{"compound": "Ru(0001)-(2×2) with 0.25 ML of O in hcp sites", "system": "Hf atom (bonded to 4 N, and to O of the surface) of intact adsorbed Hf(NEtMe)4, coverage 0.57 per nm²", "method": "PBEsol ΔSCF on r2SCAN+rVV10 geometries", "remark": "its lab check passed, but had no case like this; its calibration, in a metal, may not carry over; less sure for a transition metal in a compound", "core-level Hf 4f7/2 binding energy (from the Fermi level, calibrated to one measured line) [eV]": 15.35}
{"compound": "AlN (10-10) face with all top aluminum sites singly occupied by OH and all top nitrogen sites singly occupied by hydrogen", "system": "Hf atom (bonded to 4 N, and to O of the surface) of intact adsorbed Hf(NMe2)4, coverage 1.08 per nm²", "method": "PBEsol ΔSCF on r2SCAN+rVV10 geometries", "remark": "its lab check passed, but had no case like this; the surface is metastable, as it has a lower form; its calibration, in a metal, may not carry over; at best metastable, as a reacted form is lower; less sure for a transition metal in a compound", "core-level Hf 4f7/2 binding energy (from the vacuum level of the adsorbate-free surface, calibrated to one measured line) [eV]": 19.11}
{"compound": "clean monoclinic HfO2(001) surface", "system": "surface Hf atom (bonded to 5 O, and to C of the adsorbate; 0.7 Å below the adsorbate-free surface's top heavy atom) beside intact adsorbed InMe3, coverage 0.95 per nm²", "method": "r2SCAN ΔSCF on r2SCAN+rVV10 geometries", "remark": "its lab check passed, but had no case like this; the surface is metastable, as it has a lower form; its calibration, in a metal, may not carry over; less sure for a transition metal in a compound", "core-level Hf 4f7/2 binding energy (from the vacuum level of the adsorbate-free surface, calibrated to one measured line) [eV]": 22.13}
{"compound": "bare TiSi2 (001) substrate (C54 phase)", "system": "Hf atom (bonded to H, 3 N and C, and to 2 Si of the surface) of intact adsorbed HfCp(NMe2)3, coverage 0.64 per nm²", "method": "RPBE ΔSCF on r2SCAN+rVV10 geometries", "remark": "its lab check passed, but had no case like this; the thin slab distorts; the surface is metastable, as it has a lower form; partly dissociated, with a bond stretched by over 18%; its calibration, in a metal, may not carry over; at best metastable, as a reacted form is lower; less sure for a transition metal in a compound", "core-level Hf 4f7/2 binding energy (from the Fermi level, calibrated to one measured line) [eV]": 15.17}
{"compound": "β-Si3N4(0001) with 6.0 OH and 6.0 NH per nm²", "system": "Hf atom (in C11H24HfN3; bonded to 3 N and 5 C, and to O of the surface) of reacted HfCp(NMe2)3 (turned into C11H24HfN3 (with H from the slab, on O)), coverage 0.67 per nm²", "method": "r2SCAN ΔSCF on r2SCAN+rVV10 geometries", "remark": "its lab check passed, but had no case like this; the surface is metastable, as it has a lower form; its calibration, in a metal, may not carry over; other products may be lower; less sure for a transition metal in a compound", "core-level Hf 4f7/2 binding energy (from the vacuum level of the adsorbate-free surface, calibrated to one measured line) [eV]": 21.14}
{"compound": "GaN(10-10), with one F on each top Ga and one H on each top N", "system": "Hf atom (in C8H25HfN4; bonded to 4 N, and to 2 F of the surface) of reacted Hf(NMe2)4 (turned into C8H25HfN4 (with H from the slab, on F)), coverage 1.01 per nm²", "method": "r2SCAN ΔSCF on r2SCAN+rVV10 geometries", "remark": "its lab check passed, but had no case like this; its calibration, in a metal, may not carry over; other products may be lower; less sure for a transition metal in a compound", "core-level Hf 4f7/2 binding energy (from the vacuum level of the adsorbate-free surface, calibrated to one measured line) [eV]": 21.84}
{"compound": "a-Ta2O5 (4.7 OH/nm²)", "system": "Hf atom (in C7H12HfNO; bonded to N, O and 5 C, and to 2 O of the surface) of the adsorbed product of the step O-Hf(C5H5)(NMe2)2* + H2O → O-Hf(C5H5)(NMe2)(OH)* + HNMe2 (earlier: HfCp(NMe2)3 binds at O-H and loses NMe2 as HNMe2), coverage 0.79 per nm²", "method": "PBEsol ΔSCF on r2SCAN+rVV10 geometries", "remark": "its lab check passed, but had no case like this; one small patch, and a learned potential made the glass; the surface is metastable, as it has a lower form; its calibration, in a metal, may not carry over; the product may have lower forms; less sure for a transition metal in a compound", "core-level Hf 4f7/2 binding energy (from the vacuum level of the adsorbate-free surface, calibrated to one measured line) [eV]": 20.77}
{"compound": "hydroxylated monoclinic ZrO2(-111) surface (4.5 bridging OH/nm²)", "system": "Hf atom (in C4H13HfN2O; bonded to 2 N and O, and to 2 O of the surface) of the adsorbed product of the step O-Hf(NMe2)3* + H2O → O-Hf(NMe2)2(OH)* + HNMe2 (earlier: Hf(NMe2)4 binds at O-H and loses NMe2 as HNMe2), coverage 0.75 per nm²", "method": "PBEsol ΔSCF on r2SCAN+rVV10 geometries", "remark": "its lab check passed, but had no case like this; its calibration, in a metal, may not carry over; the product may have lower forms; less sure for a transition metal in a compound", "core-level Hf 4f7/2 binding energy (from the vacuum level of the adsorbate-free surface, calibrated to one measured line) [eV]": 20.07}